{"formula": "reaction HI* → H* + I* on Al-terminated γ-TiAl(110) precovered with 7.3 I per nm²", "case": "simulation cell of 1.37 nm² in the surface plane", "xc": "rev-vdW-DF2", "remark": "the layer has a lower arrangement that the search missed; the surface itself rearranges; counts from the reactant's rearranged layer; the search may have missed a lower arrangement of the layer; may include a further rebuilding of the surface", "I-H bond length in the transition state (breaking bond) [Å]": 2.25, "modulus of the imaginary harmonic frequency of the transition structure on a rigid slab [cm⁻¹]": 463, "Bader charge on the adsorbate in the transition state (net) [e]": -0.79, "ZPVE correction to the forward barrier height [eV]": -0.05}
{"formula": "dissociation of adsorbed HI into H and I on the mixed Mo/Si-terminated (110) surface of tetragonal MoSi2", "xc": "rev-vdW-DF2", "I-H bond length in the transition state (breaking bond) [Å]": 1.74, "modulus of the imaginary harmonic frequency of the transition structure on a rigid slab [cm⁻¹]": 182, "Bader charge on the adsorbate in the transition state (net) [e]": -0.08, "ZPVE correction to the forward barrier height [eV]": -0.06}
{"formula": "reaction HI* → H* + I* on Ni-terminated δ-Ni2Si(100) (axes b < a < c) precovered with 6.7 I per nm²", "case": "simulation cell of 1.05 nm² in the surface plane", "xc": "rev-vdW-DF2", "remark": "the barrier may be too high, as the path starts above the reactants' lowest state; the saddle is mainly another motion than the bond's breaking", "I-H bond length in the transition state (breaking bond) [Å]": 1.82, "modulus of the imaginary harmonic frequency of the transition structure on a rigid slab [cm⁻¹]": 40, "Bader charge on the adsorbate in the transition state (net) [e]": -0.14, "ZPVE correction to the forward barrier height [eV]": -0.04}